According to TASK on r2SCAN+rVV10 geometries, a shorted parallel-plate capacitor made of (0001)-oriented WZ Al0.67Sc0.33N and (111)-oriented, titanium-terminated TiN electrodes (8 cation planes thick, ordered alloy with zigzag chains of the rarer cation, at -2% biaxial strain, rock-salt TiN strained to fit the film, abrupt single-domain model) (remark: the same calculation in HSE06 missed its lab check; the electrode is strained by up to 7.5%) has an electron barrier height for polarization directed away from the interface of 1.20 eV, an electron injection barrier at the electrode to which the polarization points of 2.48 eV, a φ_Bp at the interface where P points from the electrode into the film of 3.13 eV and an E_F − E_V at the interface that the polarisation points towards of 1.85 eV.
According to LDA on r2SCAN+rVV10 geometries, WZ Ga0.67Sc0.33N(0001) between (0001)-oriented titanium plates with no voltage across them (monodomain film with 8 cation planes, chemically ordered with the minority cation in zigzag chains, lattice mismatch taken up by straining the hcp Ti) (remark: the same calculation in HSE06 missed its lab check; an electrode reconstructed; an interface reacted) has an electron barrier height for polarization directed away from the interface of 0.86 eV, an electron injection barrier at the electrode to which the polarization points of 1.40 eV, a φ_Bp at the interface where P points from the electrode into the film of 2.23 eV and an E_F − E_V at the interface that the polarisation points towards of 1.69 eV.
At the PBEsol with a finer k-mesh on r2SCAN+rVV10 geometries level, a shorted PbTiO3-based FeCAP (P4mm phase, (001) orientation) with Pt(001) electrodes (ferroelectric thickness 17 cation layers, PbO terminal planes, -2% strain along both in-plane axes, fcc platinum contacts strained to match the film, ideally abrupt interfaces, one domain) (remark: the same calculation in HSE06 missed its lab check) shows an electron barrier height for polarization directed away from the interface of 1.36 eV, an electron injection barrier at the electrode to which the polarization points of 0.74 eV, a φ_Bp at the interface where P points from the electrode into the film of 0.37 eV and an E_F − E_V at the interface that the polarisation points towards of 0.99 eV.
According to LDA on r2SCAN+rVV10 geometries, a zero-bias MIM junction of FE Hf0.5Zr0.5O2(001) (Pca2_1) with Mo(110) on both sides (8 cation monolayers, ordered alloy, bcc Mo epitaxially strained to the film, abrupt interfaces, single domain, cubic fluorite reference for P, modified top interface (outermost cations all Y, 1/2 O vacancies per outermost cation), P directed from the top electrode into the film) (remark: the same calculation in HSE06 missed its lab check) has an electron barrier height for polarization directed away from the interface of 2.62 eV, an electron injection barrier at the electrode to which the polarization points of 1.06 eV, a φ_Bp at the interface where P points from the electrode into the film of 1.34 eV and an E_F − E_V at the interface that the polarisation points towards of 2.90 eV.
At the r2SCAN+rVV10 level, a zero-bias MIM junction of FE Hf0.5Zr0.5O2(001) (Pca2_1) with W(110) on both sides (8 cation planes thick, ordered alloy, bcc W strained to fit the film, abrupt single-domain model, polarization counted from cubic fluorite, with W in place of all the outermost cations and 1 O added for each outermost cation at its top interface, polarized toward the top interface) (remark: the same calculation in HSE06 missed its lab check) shows an electron barrier height for polarization directed away from the interface of 1.57 eV, an electron injection barrier at the electrode to which the polarization points of 1.41 eV, a φ_Bp at the interface where P points from the electrode into the film of 3.04 eV and an E_F − E_V at the interface that the polarisation points towards of 3.20 eV.
According to LDA on r2SCAN+rVV10 geometries, a shorted KNbO3-based FeCAP (P4mm phase, (001) orientation) with Rh(001) electrodes (17 cation planes thick, ending in NbO2, fcc Rh strained to fit the film, abrupt single-domain model) (remark: the same calculation in HSE06 missed its lab check; sensitive to the k-mesh; carriers spilled into the film in r2SCAN+rVV10, so barriers and fields reflect a pinned band edge, not the interface) has an electron barrier height for polarization directed away from the interface of 0.06 eV, an electron injection barrier at the electrode to which the polarization points of -0.51 eV, a φ_Bp at the interface where P points from the electrode into the film of 1.46 eV and an E_F − E_V at the interface that the polarisation points towards of 2.03 eV.
At the PBEsol with a finer k-mesh on r2SCAN+rVV10 geometries level, a short-circuited SrRuO3/BaTiO3/SrRuO3 (001) capacitor with a tetragonal P4mm film and SrO-terminated electrodes (9 cation planes thick, ending in TiO2, cubic perovskite SrRuO3 strained to fit the film, abrupt single-domain model, polarity named as it started) (remark: the same calculation in HSE06 missed its lab check; the film is so thin that its interfaces distort its middle; the film lost most of its polarization as it relaxed) shows an electron barrier height for polarization directed away from the interface of 0.56 eV, an electron injection barrier at the electrode to which the polarization points of 0.48 eV, a φ_Bp at the interface where P points from the electrode into the film of 1.21 eV and an E_F − E_V at the interface that the polarisation points towards of 1.29 eV.
According to HSE06 band edges on the r2SCAN+rVV10 line-up, a shorted capacitor of monoclinic (P21/c) HfO2 (001) between Si-ended CoSi2(001) electrodes (8 cation planes thick, clamped to the polar phase's lattice, twofold axis a along the polar phase's long axis, fluorite-type CoSi2 strained to fit the film, abrupt single-domain model) (remark: this method missed its lab check; the electrode is strained by up to 5.6%) has an electron barrier height averaged over both interfaces of 1.25 eV and a hole barrier height averaged over both interfaces of 4.48 eV.
According to PBEsol with a finer k-mesh on r2SCAN+rVV10 geometries, a zero-bias MIM junction of FE Hf0.5Zr0.5O2(111) (Pca2_1) with Ru(0001) on both sides (6 cation planes thick, ordered alloy, hcp Ru strained to fit the film, abrupt single-domain model, polarization counted from cubic fluorite, with La in place of all the outermost cations and 1/2 O removed for each outermost cation at its top interface, polarized toward the top interface) (remark: the same calculation in HSE06 missed its lab check) has an electron barrier height for polarization directed away from the interface of 1.50 eV, an electron injection barrier at the electrode to which the polarization points of 1.94 eV, a φ_Bp at the interface where P points from the electrode into the film of 2.44 eV and an E_F − E_V at the interface that the polarisation points towards of 2.01 eV.
At the r2SCAN+rVV10 level, a shorted parallel-plate capacitor made of (0001)-oriented WZ Zn0.67Mg0.33O and (111)-oriented, tantalum-terminated TaN electrodes (8 cation layers thick, ordered alloy with zigzag minority-cation chains, rock-salt TaN strained to match the film, single domain) (remark: the same calculation in HSE06 missed its lab check; an interface reacted; carriers spilled into the film in r2SCAN+rVV10, so barriers and fields reflect a pinned band edge, not the interface) shows an electron barrier height for polarization directed away from the interface of 0.06 eV, an electron injection barrier at the electrode to which the polarization points of -0.40 eV, a φ_Bp at the interface where P points from the electrode into the film of 2.09 eV and an E_F − E_V at the interface that the polarisation points towards of 2.55 eV.
According to RPBE on r2SCAN+rVV10 geometries, a shorted capacitor of wurtzite GaN (0001) between MoSi2(110) electrodes (8 cation planes thick, tetragonal MoSi2 strained to fit the film, single domain) (remark: the same calculation in HSE06 missed its lab check; the electrode is strained by up to 5.8%; an electrode reconstructed; an interface reacted; in GaN, electron barriers came out too high and hole barriers too low) has an electron barrier height for polarization directed away from the interface of 0.57 eV, an electron injection barrier at the electrode to which the polarization points of 1.15 eV, a φ_Bp at the interface where P points from the electrode into the film of 1.43 eV and an E_F − E_V at the interface that the polarisation points towards of 0.85 eV.
At the spin-polarized r2SCAN+rVV10 on geometries relaxed without spin level, a shorted capacitor of polar (Pca21) Hf0.5Zr0.5O2 (001) between Pd(111) electrodes (8 cation planes thick, ordered alloy, fcc Pd strained to fit the film, abrupt single-domain model, polarization counted from cubic fluorite) (remark: the same calculation in HSE06 missed its lab check; the electrode is strained by up to 5.4%) shows an electron barrier height for polarization directed away from the interface of 2.46 eV, an electron injection barrier at the electrode to which the polarization points of 2.80 eV, a φ_Bp at the interface where P points from the electrode into the film of 2.15 eV and an E_F − E_V at the interface that the polarisation points towards of 1.81 eV.